## HfZrTi2As2 (Cmcm)
HSEsol results
N(E) within ~0.4 eV of EF: 0.406 states/eV per atom